Calculated properties

ordered ZrSTe0.5Se0.5, 2D form
functional: hybrid DFT (HSE06)
electron affinity: 5.11 eV

zinc silicon nitride [R3m], Ga_Zn, substituted fraction x = 1/7
functional: PBE+D3(BJ)
lattice constant a: 3.078 Å
lattice constant c: 15.46 Å
mean distance from the doped site to its 4 nearest neighbours: 1.927 Å
change in volume per atom: 0.576 %

W2Mo2S7Se [Pm], neutral W-on-Mo antisite (next to 5 S and 1 Se), 24-atom cell, from the pure elements
functional: rev-vdW-DF2
formation energy: 0.14 eV

β-lead(II) oxide, 2D form, 1L
functional: PBE+D3(BJ)
hole mass (harmonic mean over directions): 1.386 m_e

Cu2Sb, (001) film, about 12 Å thick, with Pb for the outermost Sb
functional: vdW-DF-cx
work function: 4.06 eV

MgCd2Hg3S6 [Cm]
functional: DFT (r2SCAN)
volume: 25.2 Å³ per atom

SnGeSi (010) surface [Cm], d_slab = 4.2 Å, hydrogen termination
functional: DFT (PBEsol)
distance between the film's outermost nuclei other than H: 2.504 Å
shortest distance between two atoms other than H: 2.341 Å

BN [P-6m2], sheet, 4 layers
functional: PW91
remark: doubtful
mean electron effective mass: 0.53 electron masses

Cd3AlGaSnO8 [Cm]
functional: DFT (PBE)
density: 6.181 g/cm³
mean distance to the nearest neighbour: 2.024 Å
lattice constant a: 18.34 Å
lattice constant b: 3.370 Å
lattice constant c: 5.963 Å
β of the conventional cell: 97.18 °

orthorhombic OsB2 [Pmmn]
functional: LAK
density of states within about 0.4 eV of the Fermi level: 0.193 states/eV per atom

FeCoNi [I4mm], Mn_Co, substituted fraction x = 1/9
functional: SevenNet-l3i5 (machine-learned potential)
remark: doubtful: it relaxed to a cell whose proportions differ from the given one's by over 8%
substitution energy: 0.40 eV

4H-germanium (0001) surface [P6_3/mmc], d_slab = 13.4 Å, hydrogen termination
functional: MS2
computed band gap: 0.42 eV

Ge2Ga2Te5 [P-3m1]
functional: DFT (PBE)
remark: doubtful: it includes the strain energy of another functional's geometry
formation energy: -0.13 eV per atom

wurtzite magnesium telluride (10-10) surface, 8.0 Å thin film
functional: DFT (LDA)
remark: doubtful: it includes the strain energy of another functional's geometry
surface energy: 0.37 J/m²

Ge3Si3N8 [Pm], neutral Si vacancy (site 2 of 3), 42-atom cell
functional: HSE06@PBE
computed widest gap near the Fermi level: 2.272 eV
computed gap between filled and empty levels: 1.114 eV
net spin moment of the cell: 4 μB
largest spin moment on one atom: 0.333 μB

RbLaAl2As2 [Pm]
functional: DFT (PBE)
lattice constant a: 5.661 Å
lattice constant b: 4.100 Å
lattice constant c: 8.875 Å

cristobalite-type BPO4 [I-4], neutral B vacancy, 30-atom cell, from the pure elements
functional: SCAN
remark: doubtful: it includes the strain energy of another functional's geometry
formation energy: 11.83 eV

ordered Sn0.5Si0.25Ge0.25O2 [Immm]
functional: DFT (r2SCAN)
mean electron effective mass: 0.26 electron masses

manganosite (manganese(II) oxide), (001) surface plane, 17.4 Å thin film
functional: DFT (PBEsol)
remark: not the ground state
density of states within about 0.2 eV of the Fermi level: 0.482 states/eV per atom
spin polarisation near the Fermi level: 24.22 %
largest spin moment on one atom: 4.269 μB

ordered PbS0.5Se0.5 (11-20) surface [R-3m], 4.3 Å thin film
functional: revPBE
remark: doubtful: it includes the strain energy of another functional's geometry
surface energy: 0.09 J/m²

CoAgAl4 (11-20) surface [R-3m], 6.2 Å thin film
functional: DFT (r2SCAN)
work function: 4.51 eV

SbGaSe2Te [Cm], 2D form, layer count 2
functional: DFT (LDA)
density of states within about 0.2 eV of the Fermi level: 0.128 states/eV per atom

SnSiO4 [P2]
functional: PBE+D3
remark: doubtful: it includes the strain energy of another functional's geometry
formation energy: -2.04 eV per atom

TiTa2Al9 [Fmmm]
functional: DFT (PBEsol)
density of states within about 0.4 eV of the Fermi level: 0.269 states/eV per atom

Sc2Pb (10-10) surface [P6_3/mmc], 13.3 Å thin film
functional: DFT (PBE)
surface energy: 0.99 J/m²

ordered Ge0.5Si0.5O2 (110) surface [I4_1md], 4.3 Å thin film
functional: PBEsol+D3(BJ)
remark: doubtful: it includes the strain energy of another functional's geometry
surface energy: 1.52 J/m²

silicon carbide [Imm2], N_C, 12.5% N doping, -3% biaxial strain in the (110) plane
functional: DFT (PBEsol)
computed widest gap near the Fermi level: 0.490 eV
computed gap between filled and empty levels: 0.000 eV
measured: undoped SiC (α, P63mc): band gap = 3.0 eV (300 K)

W2MoS6, 2D form
functional: DFT (r2SCAN)
electron affinity: 4.16 eV

SrCoO2 [P3_121]
functional: DFT (PBE)
remark: doubtful: it includes the strain energy of another functional's geometry
formation energy: -1.76 eV per atom

Sc2SeTe2, sheet
functional: DFT (PBEsol)
remark: doubtful
electron affinity: 4.71 eV

ordered SnS1.25Se0.75 [R3m], Se_S^{0} (site 3 of 3), relative to the pure elements, supercell of 24 atoms
functional: DFT (PBE)
formation energy: 0.05 eV

BaSbCl [Cc]
functional: DFT (PBE)
remark: without LO-TO splitting
highest zone-center phonon frequency: 117 cm⁻¹